DFT results

Formula	Space group	Case	Theory	Result
Hg2BrI	I4mm	+3% biaxial strain in the (110) plane, other dimensions held	LDA	conduction-band effective mass 0.28 m_e
YNi5Sn	Pnma	-	GGA-PBE	ΔHf -0.37 eV per atom